Computed values

At the r2SCAN+U level, cubic Mg3VO4 [Pm-3m] shows an average Bader charge of Mg of 1.75 e, an average Bader charge of V of 1.46 e and an average Bader charge of O of -1.67 e.
According to DFT-r2SCAN, rhombohedral Eu6ReO12 [R-3] has an average Bader charge of Eu of 2.00 e, an average Bader charge of Re of 3.10 e and an average Bader charge of O of -1.26 e.
According to DFT-r2SCAN, orthorhombic Co2NiZn8 [Immm] has an average Bader charge of Co of -0.16 e, an average Bader charge of Ni of -0.35 e and an average Bader charge of Zn of 0.08 e.
According to DFT-r2SCAN, trigonal ZnTiTeO6 [P-31c] has an average Bader charge of Zn of 1.46 e, an average Bader charge of Ti of 2.35 e, an average Bader charge of Te of 3.44 e and an average Bader charge of O of -1.21 e.
According to r2SCAN+rVV10, Rb3Sc3US8 [R-3m] has an average Bader charge of Rb of 0.81 e, an average Bader charge of Sc of 1.89 e, an average Bader charge of U of 2.11 e and an average Bader charge of S of -1.28 e.
At the DFT-r2SCAN level, tetragonal MgMnCo2 [P4/mmm] shows an average Bader charge of Mg of 1.55 e, an average Bader charge of Mn of 0.37 e and an average Bader charge of Co of -0.96 e.
At the DFT-r2SCAN level, tetragonal Ti4Pd5Cu [P4/mmm] shows an average Bader charge of Ti of 1.40 e, an average Bader charge of Pd of -1.12 e and an average Bader charge of Cu of 0.02 e.
According to DFT-r2SCAN, Ba4LaTiNb3O15 [P3m1] has an average Bader charge of Ba of 1.59 e, an average Bader charge of La of 2.22 e, an average Bader charge of Ti of 2.31 e, an average Bader charge of Nb of 2.80 e and an average Bader charge of O of -1.29 e.
According to DFT-r2SCAN, orthorhombic ordered Sr0.5Ca0.5Ni5 [Pmmm] has an average Bader charge of Sr of 1.29 e, an average Bader charge of Ca of 1.36 e and an average Bader charge of Ni of -0.27 e.
At the DFT-r2SCAN level, Mg5ZnIn6 [Immm] shows an average Bader charge of Mg of 1.44 e, an average Bader charge of Zn of -0.41 e and an average Bader charge of In of -1.14 e.
According to DFT-r2SCAN, monoclinic Ba5Ag2F12 [C2/m] has an average Bader charge of Ag of 0.74 e, an average Bader charge of Ba of 1.71 e and an average Bader charge of F of -0.84 e.
At the DFT-r2SCAN level, orthorhombic Hf2Ru5B4 [Pbam] shows an average Bader charge of Hf of 1.71 e, an average Bader charge of Ru of -0.40 e and an average Bader charge of B of -0.35 e.